{"compound": "cobalt", "space_group": "Fm-3m", "system": "F–vacancy complex, ferromagnetic, vacancies in equilibrium, under 1 bar of F2, if no compound forms", "method": "PBEsol on rescaled RPBE geometries", "remark": "not checked against measurements", "log10 of the fluorine solubility (atoms per host atom) at 100 °C": -14.4, "log10 of the fluorine solubility (atoms per host atom) at 400 °C": -9.1, "log10 of the fluorine solubility (atoms per host atom) at 800 °C": -6.6}